Relaxed structures from a DFT study of these cases:
- a Ga vacancy with added H near the interface of Al2O3 on As-terminated In0.5Ga0.5As(001)
- a Ga vacancy near the interface of Al2O3 on As-terminated In0.5Ga0.5As(001)

They can include metastable forms and reference structures, such as a clean host or a free molecule. Learned potentials proposed many of the starting structures, and made any amorphous part.

A periodic cell (Al58As56Ga23H5In24O81, charge +2), relaxed in r2SCAN:
247
Lattice="11.849 0 0 0 11.7451 0 -0.5169 -0.4714 31.2563" pbc="T T T"
As 0.921 0.745 0.236
As 7.957 2.079 0.247
As 4.152 4.741 0.225
As 8.13 7.767 0.261
As 10.684 4.898 0.417
H 5.263 5.768 0.383
As 0.708 6.56 0.497
As 9.618 9.729 0.626
As 3.485 9.384 0.65
In -0.016 2.8 1.544
In 5.824 8.762 1.532
Ga 2.671 11.508 1.594
Ga 8.543 0.037 1.731
In 5.749 2.982 1.674
Ga 2.649 5.769 1.9
Ga 9.032 5.988 1.868
In 11.722 8.668 1.865
As 4.133 1.352 2.996
As 10.109 1.43 3.087
As 7.417 4.457 3.103
As 4.218 7.24 3.17
As 7.281 10.212 3.196
As 1.449 4.163 3.28
As 1.423 10.178 3.3
As 10.176 7.344 3.504
Ga 8.726 2.876 4.547
In 11.615 -0.068 4.637
In 5.697 -0.022 4.605
Ga 2.887 2.78 4.641
Ga 2.847 8.688 4.647
In 11.76 5.697 4.745
In 5.75 5.768 4.666
Ga 8.693 8.812 4.737
As 1.449 1.368 6.083
As 7.363 1.411 6.063
As 4.211 4.249 6.146
As 10.066 4.278 6.123
As 1.494 7.238 6.147
As 7.333 7.279 6.123
As 4.166 10.212 6.104
As 10.069 10.246 6.185
Ga 2.797 -0.079 7.536
Ga 8.726 5.809 7.535
Ga 8.71 -0.022 7.582
In 5.822 2.833 7.616
In 11.703 2.827 7.561
Ga 2.827 5.741 7.556
In 11.716 8.732 7.564
In 5.781 8.777 7.573
As 4.177 1.349 9.045
As 1.438 4.313 9.037
As 4.191 7.247 8.983
As 10.087 7.267 9.024
As 1.432 10.264 9.028
As 10.099 1.39 9.066
As 7.422 4.34 9.056
As 7.368 10.241 9.072
Ga 2.836 8.755 10.346
In 5.798 5.829 10.446
Ga 2.794 2.818 10.454
Ga 8.786 2.882 10.518
In 11.638 5.755 10.476
Ga 8.784 8.789 10.485
In 5.787 -0.05 10.557
In -0.148 -0.041 10.553
As 1.424 7.351 11.766
As 4.245 4.268 11.868
As 7.417 7.236 11.943
As 4.137 10.129 11.949
As 1.415 1.487 12.02
As 7.372 1.486 12.009
As 10.136 10.214 12.038
As 10.161 4.254 12.068
As 2.533 5.571 13.132
In 6.071 9.006 13.238
Ga 2.76 -0.097 13.322
Ga 8.812 0.078 13.427
Ga 8.728 5.73 13.405
In -0.146 8.625 13.459
In 5.76 2.881 13.566
In -0.044 2.943 13.716
H 3.55 6.468 13.847
As 4.147 1.229 14.814
As 1.373 10.271 14.794
As 10.07 7.097 14.88
As 7.5 10.369 14.909
As 7.316 4.454 15.041
As 10.09 1.479 15.082
As 1.484 4.173 15.479
Ga 8.789 8.723 16.22
In 5.694 -0.158 16.403
Ga 2.714 2.304 16.491
Ga 8.686 2.978 16.51
In 11.486 11.489 16.467
In -0.268 5.782 16.623
In 5.651 5.51 16.829
Ga 2.473 9.789 16.941
As 6.472 7.953 17.418
As 0.629 8.131 17.665
As 1.869 0.343 17.809
H 8.473 0.376 17.754
As 7.348 1.393 17.818
As 4.532 3.358 17.783
As 10.427 9.508 17.926
As 4.714 9.67 17.952
As 9.956 4.519 18.288
H 0.809 7.88 19.15
Al 2.986 3.921 19.448
O 1.388 4.646 19.745
O 9.586 -0.226 19.769
O 6.832 5.863 19.762
O 0.003 1.935 19.936
Al -0.178 3.725 19.884
Al 6.889 7.82 19.877
Al 8.59 5.679 19.994
Al 1.555 0.991 20.116
O 6.944 9.588 20.134
O 4.487 0.307 20.307
Al 7.45 1.73 20.284
O 8.725 7.455 20.394
Al 10.399 1.052 20.527
O 9.128 2.336 20.535
O 2.731 2.401 20.462
O 3.798 5.145 20.53
Al 8.323 10.647 20.515
Al 5.608 10.78 20.608
O 6.037 2.751 20.725
Al 4.442 1.91 20.793
Al 5.447 5.728 20.865
O 7.1 0.124 20.959
Al 2.11 5.824 21.036
O 5.434 7.498 21.052
O 1.117 -0.148 21.324
O 2.62 7.499 21.4
O 11.134 3.841 21.606
O 8.702 4.942 21.616
O 0.368 6.367 21.59
Al 9.817 8.216 21.666
O -0.329 8.864 21.845
O 9.11 9.845 21.877
Al 9.313 3.314 22.04
Al 4.129 8.293 22.015
O 4.731 10.004 22.014
O 10.496 0.746 22.298
O 6.204 5.114 22.384
Al 1.065 7.828 22.393
Al 0.624 10.368 22.402
O 4.32 2.663 22.486
Al 6.12 3.313 22.468
O 1.974 4.761 22.505
O 7.751 2.525 22.618
Al 0.164 4.982 22.644
Al 2.701 3.257 22.94
Al 7.887 5.886 22.938
O 9.269 7.135 22.988
O 1.916 9.366 23.04
Al 9.707 10.812 23.235
Al 11.385 1.845 23.376
O 1.218 2.436 23.375
Al 4.774 10.953 23.583
O 5.862 0.741 23.72
O 10.062 2.996 23.697
O 4.093 7.687 23.714
O 11.381 10.698 23.832
O 8.446 0.002 24.004
Al 7.45 1.459 24.009
O 3.516 0.493 24.138
O 1.221 7.261 24.088
O 7.072 7.061 24.21
O 6.073 3.135 24.304
O 11.426 5.15 24.328
O 8.272 4.833 24.391
O 6.118 10.005 24.38
Al 4.624 1.9 24.481
O 9.038 9.419 24.527
Al 8.796 7.697 24.626
Al 2.567 8.536 24.573
O 3.229 3.291 24.689
Al 5.385 7.167 24.791
Al 9.927 4.3 24.926
O 3.749 9.939 24.851
O -0.077 1.366 25.047
Al 7.7 10.432 24.976
Al 6.656 4.585 25.135
Al 1.469 2.346 25.284
O 5.112 5.465 25.288
Al 0.799 6.062 25.338
Al -0.167 -0.332 25.419
Al 3.001 -0.333 25.689
O 7.878 1.645 25.801
Al 3.608 4.612 25.869
O 9.565 6.922 25.946
O 1.334 10.71 25.94
O 2.457 5.872 25.954
Al 5.306 9.826 26.002
O 2.444 1.269 26.31
O 4.935 1.932 26.286
O 0.946 3.66 26.28
O 5.32 8.068 26.321
O 2.219 8.405 26.329
O 10.275 -0.009 26.488
O 9.835 3.437 26.459
Al 9.514 1.638 26.602
O 7.095 10.235 26.608
Al 6.549 2.285 26.792
O 6.8 4.05 26.775
O 0.279 6.68 26.917
O 4.399 11.083 26.887
Al 10.564 7.518 27.248
O 11.129 9.216 27.26
Al 1.121 9.522 27.351
O 3.507 3.825 27.484
Al 2.126 6.95 27.495
Al 3.484 2.005 27.569
Al 1.083 3.632 28.017
Al 10.603 10.783 28
Al 5.197 7.589 28.056
O 3.825 6.493 28.249
Al 9.678 3.676 28.312
O 8.403 8.429 28.349
Al 7.677 9.983 28.271
O 9.37 1.897 28.373
O 6.893 1.979 28.45
Al 6.745 4.814 28.37
O 6.58 6.551 28.439
O 0.442 11.097 28.381
O 1.841 2.104 28.637
O 11.332 4.075 28.712
O 1.669 5.268 28.72
O 1.757 8.413 28.673
O 9.035 11.077 28.742
Al 4.739 11.183 28.658
O 8.452 4.878 28.78
O 10.324 6.729 28.841
O 4.688 9.128 28.787
O 4.445 1.303 28.924
Al 3.608 4.868 29.003
O 6.534 11.134 29.032
Al 8.431 6.833 29.101
Al 7.996 0.769 29.225
O 5.418 4.06 29.236
O 2.953 11.008 29.176
Al 1.532 0.427 29.354
Al -0.109 5.709 29.37
Al 3.043 9.249 29.587
Al 5.664 2.32 29.718
H 9.525 9.442 30.452

A periodic cell (Al58As56Ga23H5In24O81, charge +2), relaxed in r2SCAN:
247
Lattice="11.849 0 0 0 11.7451 0 -0.5169 -0.4714 31.2563" pbc="T T T"
As 0.945 0.746 0.246
As 7.965 2.073 0.244
As 4.17 4.747 0.232
As 8.153 7.769 0.273
As 10.717 4.909 0.432
H 5.279 5.777 0.381
As 0.746 6.563 0.518
As 9.644 9.73 0.638
As 3.514 9.39 0.655
In 5.854 8.765 1.544
In 0.007 2.799 1.553
Ga 2.703 11.517 1.599
Ga 8.567 0.037 1.747
In 5.771 2.991 1.683
Ga 2.684 5.758 1.933
Ga 9.059 5.996 1.879
In 11.758 8.679 1.877
As 4.16 1.352 3.017
As 10.139 1.431 3.108
As 7.448 4.461 3.114
As 4.253 7.252 3.192
As 7.315 10.204 3.225
As 1.48 4.135 3.31
As 1.457 10.2 3.313
As 10.215 7.344 3.513
In 5.72 -0.026 4.623
Ga 8.751 2.877 4.56
In 11.658 -0.051 4.674
Ga 2.911 2.748 4.693
In -0.051 5.696 4.749
In 5.792 5.778 4.683
Ga 2.878 8.71 4.663
Ga 8.75 8.809 4.764
As 7.396 1.404 6.069
As 10.105 4.282 6.135
As 1.521 7.253 6.141
As 4.178 10.234 6.145
As 1.495 1.32 6.199
As 4.239 4.258 6.154
As 7.388 7.28 6.154
As 10.138 10.233 6.219
Ga 2.894 5.804 7.538
Ga 8.761 -0.024 7.578
In -0.123 2.84 7.595
In 5.834 2.816 7.61
Ga 8.777 5.799 7.567
In -0.045 8.746 7.625
In 5.827 8.809 7.569
Ga 2.82 11.58 7.716
As 7.477 4.287 9.038
As 1.494 4.398 9.046
As 4.307 7.218 8.971
As 4.189 1.412 9.108
As 10.16 1.352 9.08
As 10.122 7.318 9.081
As 7.405 10.266 9.058
As 1.573 10.01 9.265
In 11.531 5.611 10.434
In 5.87 5.758 10.433
In -0.07 -0.129 10.521
In 5.84 -0.018 10.54
Ga 8.802 2.826 10.51
Ga 2.829 2.942 10.514
Ga 8.706 8.771 10.532
Ga 3.112 8.445 10.706
As 1.436 1.487 11.943
As 7.335 1.552 12.028
As 4.11 4.536 11.954
As 7.341 7.282 11.965
As 4.311 10.169 11.957
As 10.04 10.294 11.981
As 10.111 4.234 12.097
As 2.615 6.5 12.562
Ga 2.837 -0.081 13.193
Ga 8.63 5.743 13.367
Ga 8.719 0.095 13.493
In -0.124 2.795 13.608
In 5.701 2.996 13.577
In 5.828 8.746 13.551
In 11.386 8.857 13.663
As 3.931 7.164 14.593
As 1.433 10.276 14.645
As 4.122 1.276 14.754
H 2.201 4.866 14.867
As 9.954 7.073 14.898
As 7.463 10.307 14.891
As 7.324 4.462 15.045
As 10.109 1.39 15.144
As 1.195 3.965 15.546
Ga 2.82 8.854 16.061
In 5.634 -0.19 16.325
Ga 8.729 8.74 16.318
In 5.38 5.705 16.415
Ga 2.784 2.295 16.548
Ga 8.653 2.938 16.507
In -0.138 11.479 16.548
In 11.461 5.788 16.64
As 6.461 7.935 17.411
As 0.77 8.001 17.42
H 8.389 0.334 17.742
As 4.53 3.546 17.683
As 4.54 9.59 17.697
As 2.113 0.301 17.777
As 7.273 1.364 17.797
As 10.622 9.443 17.882
As 9.915 4.481 18.289
H 1.186 7.807 18.864
Al 2.992 3.942 19.403
O 9.606 -0.267 19.711
O 1.379 4.645 19.731
O 6.822 5.901 19.785
O -0.02 1.933 19.893
Al -0.182 3.721 19.865
Al 6.852 7.838 19.852
Al 1.544 0.999 20.017
Al 8.571 5.707 19.977
O 6.899 9.626 20.098
O 4.546 0.305 20.291
Al 7.427 1.737 20.255
O 2.747 2.407 20.403
O 8.722 7.486 20.366
Al 10.388 1.034 20.483
O 9.111 2.316 20.513
O 3.784 5.148 20.53
Al 8.329 10.644 20.477
O 6.017 2.754 20.712
Al 5.659 10.825 20.708
Al 4.427 1.904 20.787
Al 5.427 5.751 20.856
O 7.152 0.14 20.995
Al 2.099 5.821 21.025
O 5.404 7.526 21.045
O 1.116 -0.131 21.263
O 2.603 7.499 21.394
O 11.127 3.833 21.587
O 8.698 4.947 21.594
O 0.352 6.371 21.581
Al 9.815 8.221 21.643
O -0.333 8.876 21.823
O 9.097 9.846 21.852
Al 9.302 3.311 22.01
Al 4.102 8.309 22.013
O 4.731 10.019 22.04
O 10.485 0.738 22.263
O 6.19 5.124 22.376
Al 1.052 7.837 22.376
Al 0.632 10.388 22.354
O 4.301 2.657 22.479
Al 6.106 3.323 22.454
O 1.954 4.762 22.5
O 7.74 2.543 22.61
Al 0.146 4.982 22.626
Al 2.689 3.264 22.937
Al 7.878 5.887 22.918
O 9.26 7.14 22.968
O 1.919 9.381 23.014
Al 9.704 10.82 23.202
Al 11.378 1.838 23.346
O 1.213 2.426 23.366
Al 4.764 10.961 23.606
O 5.854 0.748 23.707
O 10.056 2.991 23.671
O 4.078 7.697 23.712
O 11.384 10.707 23.797
O 8.449 0.006 23.993
Al 7.448 1.46 23.988
O 3.511 0.497 24.146
O 1.203 7.287 24.079
O 7.064 7.062 24.201
O 6.056 3.146 24.292
O 11.417 5.153 24.316
O 8.266 4.837 24.377
O 6.117 10.02 24.39
Al 4.616 1.91 24.472
O 9.037 9.422 24.507
Al 8.791 7.699 24.61
Al 2.554 8.55 24.563
O 3.217 3.294 24.685
Al 5.375 7.172 24.782
Al 9.919 4.292 24.901
O 3.743 9.942 24.858
O -0.097 1.364 25.028
Al 7.709 10.437 24.974
Al 6.646 4.594 25.121
Al 1.454 2.339 25.277
O 5.1 5.471 25.284
Al 0.782 6.083 25.32
Al -0.176 -0.338 25.393
Al 2.993 -0.331 25.694
O 7.871 1.646 25.785
Al 3.596 4.617 25.861
O 2.436 5.87 25.943
O 9.554 6.938 25.944
O 1.322 10.71 25.932
Al 5.311 9.827 26.009
O 2.432 1.268 26.312
O 4.929 1.935 26.279
O 0.931 3.642 26.282
O 5.32 8.068 26.318
O 2.21 8.407 26.322
O 9.829 3.435 26.438
O 10.27 -0.018 26.474
Al 9.512 1.633 26.577
O 7.106 10.23 26.609
Al 6.546 2.289 26.779
O 6.797 4.056 26.763
O 0.27 6.686 26.908
O 4.399 11.085 26.889
Al 10.556 7.518 27.251
O 11.125 9.216 27.266
Al 1.114 9.522 27.348
O 3.501 3.828 27.477
Al 2.114 6.952 27.484
Al 3.481 2.008 27.563
Al 1.072 3.625 28.015
Al 10.603 10.787 27.993
Al 5.191 7.584 28.051
O 3.815 6.491 28.241
Al 9.671 3.673 28.285
Al 7.681 9.979 28.274
O 9.366 1.893 28.35
O 6.891 1.98 28.439
Al 6.74 4.813 28.362
O 6.575 6.551 28.446
O 8.408 8.425 28.361
O 0.441 11.1 28.381
O 1.841 2.105 28.641
O 11.321 4.065 28.712
O 1.658 5.257 28.725
O 1.756 8.414 28.67
O 9.038 11.076 28.742
Al 4.739 11.186 28.658
O 8.449 4.872 28.776
O 10.325 6.721 28.847
O 4.688 9.124 28.784
O 4.442 1.305 28.92
Al 3.595 4.868 28.996
O 6.535 11.135 29.028
Al 8.431 6.827 29.105
Al 7.996 0.769 29.21
O 5.413 4.059 29.23
O 2.955 11.006 29.179
Al 1.535 0.427 29.351
Al -0.12 5.691 29.39
Al 3.045 9.246 29.584
Al 5.664 2.32 29.709
H 9.541 9.447 30.462

A periodic cell (Al58As56Ga23H5In24O81, charge +1, net moment 1 μB), relaxed in r2SCAN:
247
Lattice="11.849 0 0 0 11.7451 0 -0.5169 -0.4714 31.2563" pbc="T T T"
As 0.939 0.76 0.239
As 7.952 2.08 0.231
As 4.168 4.764 0.229
As 8.143 7.776 0.264
As 10.71 4.923 0.42
H 5.282 5.789 0.375
As 0.732 6.588 0.501
As 3.496 9.399 0.648
As 9.631 9.739 0.632
In 5.834 8.774 1.541
In 0.001 2.817 1.55
Ga 2.687 11.525 1.603
Ga 8.555 0.05 1.741
In 5.762 3 1.683
Ga 2.671 5.795 1.916
Ga 9.049 6.003 1.874
In 11.734 8.685 1.889
As 4.149 1.364 3.011
As 10.122 1.448 3.096
As 7.437 4.471 3.113
As 4.239 7.271 3.196
As 7.288 10.226 3.206
As 1.465 4.18 3.29
As 1.442 10.201 3.316
As 10.188 7.352 3.522
In 5.707 -0.013 4.633
Ga 8.742 2.89 4.572
In 11.633 -0.045 4.66
Ga 2.902 2.798 4.662
In 5.771 5.783 4.685
Ga 2.867 8.726 4.688
In -0.067 5.713 4.771
Ga 8.698 8.821 4.758
As 1.469 1.386 6.118
As 7.37 1.426 6.08
As 4.226 4.268 6.159
As 10.086 4.292 6.15
As 1.528 7.251 6.164
As 7.339 7.295 6.156
As 4.18 10.254 6.17
As 10.08 10.259 6.189
Ga 2.813 -0.022 7.631
Ga 8.717 -0.017 7.597
In -0.124 2.841 7.604
In 5.818 2.841 7.643
Ga 2.877 5.779 7.598
Ga 8.738 5.817 7.574
In -0.111 8.746 7.568
In 5.774 8.771 7.636
As 10.116 7.293 9.026
As 10.114 1.389 9.073
As 7.418 4.335 9.069
As 1.456 4.367 9.068
As 4.209 7.239 9.074
As 1.438 10.255 9.057
As 7.376 10.263 9.082
As 4.181 1.459 9.171
Ga 2.79 8.723 10.447
Ga 8.78 2.865 10.525
In 5.855 5.814 10.541
In 11.64 5.765 10.528
Ga 8.808 8.808 10.495
In 5.77 -0.073 10.599
In -0.132 -0.038 10.575
Ga 2.729 2.933 10.6
As 7.492 7.292 11.917
As 1.337 7.353 11.858
As 7.383 1.448 12.001
As 10.145 4.235 12.048
As 4.16 10.106 11.952
As 10.142 10.228 12.049
As 1.418 1.478 12.068
As 4.317 4.534 12.25
Ga 2.803 -0.125 13.326
Ga 8.728 5.732 13.378
In 5.762 8.583 13.378
Ga 8.724 -0.015 13.463
In -0.185 8.637 13.535
In 5.874 2.871 13.605
In -0.098 2.918 13.713
As 4.297 6.332 14.057
H 2.843 6.739 14.085
As 4.166 1.246 14.796
As 7.348 10.202 14.812
As 1.388 10.278 14.813
As 10.025 7.094 14.906
As 10.041 1.428 15.065
As 7.39 4.46 15.078
As 1.507 4.256 15.259
Ga 8.684 8.699 16.234
In 5.693 -0.193 16.35
Ga 2.692 2.405 16.392
Ga 8.722 2.984 16.516
In 5.361 5.572 16.463
In -0.228 5.755 16.546
In 11.469 11.486 16.466
Ga 2.456 9.841 16.994
As 6.391 7.88 17.422
As 0.606 8.132 17.648
H 8.46 0.362 17.729
As 4.495 3.406 17.725
As 1.847 0.427 17.766
As 7.34 1.386 17.761
As 10.389 9.498 17.893
As 4.726 9.683 17.967
As 9.996 4.525 18.271
H 0.755 7.858 19.134
Al 2.99 3.925 19.425
O 1.391 4.644 19.745
O 9.572 -0.23 19.76
O 6.857 5.852 19.786
O -0.001 1.932 19.941
Al -0.175 3.722 19.875
Al 6.886 7.787 19.857
Al 8.613 5.668 19.977
Al 1.563 0.996 20.099
O 6.945 9.552 20.123
Al 7.439 1.707 20.208
O 4.446 0.3 20.312
O 8.745 7.446 20.376
Al 10.387 1.049 20.506
O 9.109 2.324 20.521
O 2.729 2.421 20.491
O 3.801 5.13 20.537
Al 8.306 10.631 20.491
Al 5.571 10.749 20.529
O 6.044 2.738 20.709
Al 4.445 1.907 20.779
O 7.068 0.109 20.896
Al 5.456 5.709 20.851
Al 2.113 5.815 21.031
O 5.433 7.476 21.051
O 1.126 -0.15 21.308
O 2.616 7.492 21.395
O 11.138 3.823 21.604
O 8.719 4.933 21.608
O 0.364 6.361 21.586
Al 9.814 8.214 21.644
O -0.331 8.862 21.833
O 9.104 9.843 21.862
Al 9.308 3.299 22.024
Al 4.134 8.279 21.996
O 4.726 9.991 21.986
O 10.491 0.738 22.281
O 6.211 5.098 22.383
Al 1.061 7.823 22.382
Al 0.626 10.367 22.38
O 4.338 2.648 22.484
Al 6.134 3.297 22.453
O 1.971 4.756 22.505
O 7.759 2.522 22.629
Al 0.162 4.973 22.631
Al 2.703 3.239 22.889
Al 7.893 5.877 22.917
O 9.267 7.134 22.974
O 1.908 9.363 23.033
Al 9.711 10.819 23.207
Al 11.389 1.841 23.349
O 1.224 2.42 23.351
Al 4.778 10.945 23.549
O 5.867 0.729 23.72
O 10.065 2.984 23.686
O 4.09 7.683 23.704
O 11.382 10.698 23.814
O 8.45 -0.005 23.995
Al 7.453 1.452 24.003
O 3.518 0.487 24.117
O 1.221 7.258 24.08
O 7.072 7.047 24.206
O 6.075 3.128 24.3
O 11.425 5.144 24.318
O 8.279 4.832 24.381
O 6.117 9.989 24.357
Al 4.624 1.898 24.455
O 9.04 9.411 24.515
Al 8.797 7.689 24.611
Al 2.567 8.533 24.555
O 3.222 3.284 24.663
Al 5.383 7.163 24.776
O 3.75 9.936 24.835
Al 9.928 4.288 24.905
O -0.074 1.368 25.027
Al 7.699 10.42 24.952
Al 6.656 4.589 25.112
Al 1.478 2.348 25.255
O 5.107 5.461 25.274
Al 0.801 6.054 25.323
Al -0.163 -0.329 25.397
Al 3.003 -0.334 25.666
O 7.882 1.64 25.794
Al 3.604 4.604 25.844
O 2.459 5.869 25.945
O 9.563 6.926 25.942
O 1.333 10.712 25.931
Al 5.303 9.823 25.978
O 2.444 1.267 26.291
O 4.931 1.931 26.27
O 0.95 3.656 26.263
O 5.318 8.065 26.309
O 2.22 8.406 26.316
O 9.838 3.434 26.445
O 10.285 -0.009 26.476
Al 9.517 1.635 26.586
O 7.095 10.231 26.587
Al 6.547 2.29 26.769
O 6.802 4.056 26.758
O 0.284 6.677 26.903
O 4.398 11.077 26.871
Al 10.572 7.511 27.238
O 11.132 9.212 27.256
Al 1.124 9.522 27.34
Al 3.485 2.003 27.548
O 3.506 3.824 27.468
Al 2.127 6.951 27.479
Al 1.082 3.63 28
Al 5.196 7.588 28.044
Al 10.605 10.781 27.986
O 3.823 6.494 28.241
Al 9.676 3.676 28.291
Al 7.676 9.985 28.252
O 9.371 1.897 28.359
O 6.892 1.982 28.429
Al 6.744 4.813 28.355
O 6.578 6.55 28.435
O 8.396 8.431 28.351
O 0.442 11.096 28.379
O 1.84 2.102 28.622
Al 4.738 11.182 28.64
O 11.331 4.071 28.7
O 1.667 5.258 28.717
O 1.761 8.413 28.662
O 9.035 11.078 28.724
O 8.452 4.875 28.771
O 10.326 6.726 28.834
O 4.689 9.126 28.779
O 4.444 1.303 28.907
Al 3.605 4.867 28.989
O 6.533 11.137 29.012
Al 8.431 6.834 29.096
Al 7.995 0.771 29.205
O 5.415 4.058 29.222
O 2.954 11.007 29.165
Al 1.535 0.428 29.344
Al -0.114 5.698 29.378
Al 3.046 9.249 29.579
Al 5.665 2.318 29.7
H 9.543 9.456 30.46

A periodic cell (Al58As56Ga23H5In24O81, charge +1, net moment 1 μB), relaxed in r2SCAN:
247
Lattice="11.849 0 0 0 11.7451 0 -0.5169 -0.4714 31.2563" pbc="T T T"
As 0.946 0.757 0.241
As 7.964 2.082 0.229
As 4.181 4.769 0.232
As 8.155 7.782 0.263
As 10.736 4.936 0.423
H 5.3 5.79 0.368
As 0.759 6.602 0.515
As 3.508 9.396 0.646
As 9.647 9.743 0.631
In 0.018 2.82 1.549
In 5.846 8.777 1.544
Ga 2.7 11.523 1.602
Ga 8.572 0.053 1.743
In 5.779 3.002 1.691
Ga 2.697 5.8 1.928
Ga 9.066 6.01 1.872
In 11.747 8.695 1.898
As 4.164 1.363 3.009
As 10.143 1.451 3.097
As 7.46 4.476 3.111
As 4.265 7.274 3.206
As 7.308 10.224 3.205
As 1.488 4.177 3.287
As 1.462 10.206 3.321
As 10.203 7.353 3.522
In 5.724 -0.015 4.629
Ga 8.765 2.896 4.573
In 11.657 -0.037 4.667
Ga 2.921 2.796 4.666
In 5.807 5.791 4.696
Ga 2.888 8.73 4.691
In -0.04 5.715 4.763
Ga 8.718 8.822 4.762
As 1.495 1.383 6.13
As 7.393 1.423 6.068
As 10.123 4.293 6.147
As 4.247 4.275 6.153
As 1.545 7.254 6.16
As 7.381 7.294 6.175
As 4.2 10.255 6.171
As 10.106 10.256 6.189
Ga 2.835 -0.032 7.647
Ga 8.738 -0.019 7.587
In 5.832 2.83 7.625
In -0.088 2.855 7.612
Ga 2.898 5.785 7.593
Ga 8.804 5.823 7.586
In -0.095 8.741 7.575
In 5.794 8.772 7.632
As 7.458 4.322 9.028
As 10.141 1.386 9.058
As 1.496 4.372 9.07
As 4.218 7.254 9.07
As 10.182 7.278 9.08
As 1.466 10.225 9.072
As 7.405 10.257 9.075
As 4.199 1.46 9.164
Ga 8.805 2.864 10.495
In 5.894 5.81 10.467
Ga 2.803 8.71 10.495
Ga 8.825 8.803 10.494
In -0.115 -0.051 10.552
In 5.796 -0.068 10.574
Ga 2.83 3 10.618
In -0.07 5.811 10.591
As 7.483 7.282 11.903
As 4.189 10.129 11.943
As 7.414 1.442 11.98
As 1.457 1.482 12.013
As 10.161 4.271 12
As 10.174 10.208 12.042
As 4.377 4.482 12.145
As 1.587 7.234 12.06
Ga 2.802 -0.127 13.303
Ga 8.698 -0.077 13.424
Ga 8.719 5.722 13.351
In 5.639 8.439 13.353
In -0.121 8.61 13.472
In -0.205 2.791 13.574
In 5.897 2.867 13.565
As 3.793 6.365 13.76
As 7.291 10.137 14.738
As 4.183 1.245 14.758
H 2.127 4.817 14.789
As 10.007 7.135 14.849
As 1.381 10.29 14.797
As 9.97 1.4 15.05
As 7.342 4.509 15.035
As 1.127 3.944 15.537
In 5.193 5.739 16.161
Ga 8.641 8.707 16.207
In 5.72 -0.206 16.295
In 11.45 11.485 16.431
Ga 2.815 2.304 16.469
Ga 8.651 3.006 16.477
In 11.481 5.889 16.619
Ga 2.493 9.86 16.953
As 6.368 7.877 17.404
As 4.498 3.593 17.641
H 8.436 0.398 17.724
As 0.607 8.181 17.659
As 1.823 0.407 17.763
As 7.303 1.41 17.75
As 10.364 9.515 17.87
As 4.744 9.705 17.949
As 9.964 4.515 18.282
H 0.736 7.887 19.142
Al 2.995 3.952 19.391
O 9.57 -0.216 19.747
O 1.388 4.654 19.739
O 6.851 5.864 19.785
Al 6.874 7.792 19.844
O -0.005 1.945 19.929
Al -0.175 3.736 19.875
Al 8.603 5.68 19.979
Al 1.56 1.008 20.082
O 6.942 9.558 20.111
Al 7.422 1.721 20.202
O 4.438 0.298 20.322
O 2.746 2.423 20.403
O 8.743 7.456 20.366
Al 10.38 1.065 20.496
O 9.095 2.336 20.514
O 3.795 5.135 20.536
Al 8.305 10.639 20.474
Al 5.57 10.753 20.528
O 6.018 2.739 20.706
Al 4.424 1.901 20.796
Al 5.447 5.718 20.844
O 7.066 0.116 20.881
Al 2.11 5.82 21.026
O 5.422 7.485 21.041
O 1.126 -0.132 21.3
O 2.61 7.498 21.388
O 11.134 3.83 21.602
O 8.712 4.942 21.608
O 0.357 6.37 21.579
Al 9.809 8.224 21.637
O -0.333 8.874 21.82
O 9.102 9.855 21.849
Al 9.298 3.306 22.022
Al 4.127 8.286 21.993
O 4.727 9.994 21.986
O 10.487 0.756 22.273
Al 6.117 3.307 22.45
O 6.201 5.106 22.377
Al 1.056 7.834 22.371
Al 0.626 10.379 22.369
O 4.306 2.663 22.482
O 1.962 4.773 22.509
O 7.745 2.533 22.621
Al 0.151 4.987 22.63
Al 2.699 3.276 22.94
Al 7.883 5.886 22.916
O 9.262 7.142 22.968
O 1.908 9.375 23.021
Al 9.706 10.83 23.195
Al 11.385 1.856 23.346
O 1.222 2.437 23.363
Al 4.773 10.953 23.547
O 5.858 0.743 23.703
O 10.057 2.996 23.683
O 4.084 7.688 23.7
O 11.377 10.707 23.8
O 8.445 0.004 23.986
Al 7.446 1.459 23.995
O 3.514 0.493 24.122
O 1.212 7.275 24.071
O 7.067 7.06 24.198
O 6.06 3.138 24.294
O 11.419 5.155 24.318
O 8.268 4.84 24.38
O 6.115 10.007 24.358
Al 4.619 1.902 24.465
O 9.039 9.42 24.505
Al 8.794 7.698 24.607
Al 2.562 8.544 24.551
O 3.224 3.295 24.686
Al 5.378 7.17 24.773
O 3.748 9.941 24.831
Al 9.92 4.3 24.906
O -0.084 1.367 25.021
Al 7.701 10.429 24.951
Al 6.647 4.591 25.114
Al 1.462 2.342 25.272
O 5.103 5.47 25.279
Al 0.788 6.081 25.317
Al -0.172 -0.332 25.389
Al 3 -0.333 25.669
O 7.874 1.645 25.787
Al 3.601 4.617 25.862
O 2.441 5.869 25.942
O 9.56 6.933 25.937
O 1.327 10.712 25.922
Al 5.305 9.828 25.978
O 2.441 1.266 26.298
O 4.93 1.931 26.274
O 0.936 3.644 26.278
O 5.317 8.07 26.306
O 2.217 8.408 26.312
O 9.829 3.439 26.442
O 10.277 -0.008 26.47
Al 9.512 1.638 26.58
O 7.098 10.231 26.586
Al 6.545 2.291 26.775
O 6.796 4.056 26.759
O 0.274 6.692 26.899
O 4.398 11.08 26.871
Al 10.559 7.519 27.244
O 11.128 9.218 27.255
Al 1.12 9.525 27.336
O 3.503 3.828 27.476
Al 2.114 6.953 27.481
Al 3.482 2.006 27.556
Al 1.075 3.63 28.011
Al 5.19 7.589 28.04
Al 10.605 10.788 27.984
O 3.817 6.492 28.233
Al 7.68 9.981 28.25
Al 9.672 3.675 28.288
O 8.409 8.426 28.337
O 9.369 1.896 28.352
O 6.892 1.979 28.432
Al 6.741 4.817 28.356
O 6.574 6.554 28.435
O 0.443 11.103 28.372
O 1.842 2.105 28.629
Al 4.739 11.182 28.64
O 11.323 4.067 28.707
O 1.658 5.261 28.722
O 1.758 8.419 28.659
O 9.036 11.077 28.724
O 8.449 4.876 28.771
O 10.326 6.724 28.839
O 4.687 9.126 28.774
O 4.446 1.303 28.91
Al 3.599 4.871 28.997
O 6.535 11.132 29.009
Al 8.432 6.835 29.101
Al 7.995 0.768 29.207
O 5.416 4.058 29.222
O 2.955 11.008 29.163
Al 1.535 0.428 29.346
Al -0.127 5.69 29.403
Al 3.044 9.251 29.579
Al 5.667 2.319 29.705
H 9.565 9.456 30.459
